DFT results

With rev-vdW-DF2, we obtain for LiTaRuSi (space group F-43m) (remark: doubtful: it includes the strain energy of another functional's geometry) a ΔHf of -0.5 eV/atom.
Calculations on a Ga-for-Mo substitution in AlB2-type molybdenum diboride (1-in-8 replacement) with DFT-r2SCAN yield a substitution energy E_sub of 2.8 eV.
With DFT-HSE06, we obtain for monoclinic Bi2InO4F (space group C2/m) a calculated E_gap of 3.5 eV.
Calculations on RbScO2 (space group I-42d) with SevenNet-0 (machine-learned potential) (remark: without LO-TO splitting) yield a highest-frequency Γ mode without LO–TO splitting of 707 1/cm.
With DFT-HSE06, we obtain for As substituting for Al (next to 9 Al and 5 Ru) in Ru2Al3 (space group I4/mmm) (1 in 27) a substitution energy E_sub of 0.3 eV.
With DFT-HSE06, we obtain for the (1 1 0) surface plane of monoclinic AuSbTe (space group C2/c) (12.6 Å thick) a γ_surf of 0.2 J/m².
With DFT-r2SCAN, we obtain for the (10-10) surface of HfNi3Ge2 (space group P63/mmc) (10.5 Å film) a γ_surf of 1.7 J/m².
With r²SCAN-L, we obtain for trigonal Nb3Mo3Al2C4 (space group P3m1) a mean density of states in a window of roughly ±0.4 eV centred on EF of 0.557 states/eV per atom.
Calculations on Zr3Zn2O (space group P4132) with DFT-r2SCAN yield an a of 7.289 angstrom, a theoretical density of 7.212 g/cm3, a mean nearest-neighbour distance of 2.413 angstrom and a minimum nearest-neighbour distance of 2.275 angstrom.
Calculations on the neutral N vacancy (site 2 of 5) in monoclinic Nb5WCN5 (space group Cm) (36-site supercell) with DFT-r2SCAN yield an avg. 1NN radial relaxation around the defect (+ outward, − inward) of 0.009 angstrom and a displacement d_max of the most displaced host atom of 0.035 angstrom.
Calculations on the (1 0 0) surface plane of monoclinic Ba2CoB2O6 (space group C2/m) (4.2 Å thick) with r²SCAN+rVV10 (remark: not the ground state) yield an electron affinity (EA) of 1.6 eV.
Calculations on a slab model of the (001) surface of Sr3AgIn (approximately 11 Å in thickness, {110}-oriented in the parent tetragonal frame, tin in place of the outermost indium) with vdW-DF-C09 (remark: doubtful) yield a mean density of states in a window of roughly ±0.2 eV centred on EF of 0.714 states/eV per atom.